Calculations on the (110) surface of YSc2Ir3 (P4/mmm) (9.2 Å film) with SOGGA (remark: doubtful: it includes the strain energy of another functional's geometry) yield a γ_surf of 1.97 J m⁻².
With PET-MAD-S 1.6 (machine-learned potential), we obtain for an orthorhombic AgFrS(100) slab (Cmcm, No. 63) (10.7 Å thick) a γ_surf of 0.19 J m⁻².
With r²SCAN+D3(BJ)-ATM+SOC, we obtain for a tetragonal Hf4ScN4(001) slab (I4/m, No. 87) (4.5 Å thick) (remark: doubtful: it includes the strain energy of another functional's geometry) a γ_surf of 1.89 J m⁻².
Calculations on a cubic SnSSe(001) slab (F-43m, No. 216) (10.6 Å thick) with PET-OMat-S+D3(BJ) (machine-learned potential) yield a γ_surf of 0.47 J m⁻².
With rev-vdW-DF2, we obtain for the (100) surface of V2RhGa (I4/mmm) (10.3 Å film) (remark: doubtful: it includes the strain energy of another functional's geometry) a γ_surf of 2.42 J m⁻².
With GGA-PBEsol, we obtain for the (100) surface of Ta6WMo (I4/mmm) (9.1 Å film) a γ_surf of 2.77 J m⁻².
With HSE, we obtain for an orthorhombic BiNb5(100) slab (Cmmm, No. 65) (6.9 Å thick) (remark: doubtful: it includes the strain energy of another functional's geometry) a γ_surf of 2.01 J m⁻².
With PET-OMat-S (machine-learned potential), we obtain for a tetragonal AuNb(110) slab (P4/mmm, No. 123) (12.0 Å thick) a γ_surf of 1.70 J m⁻².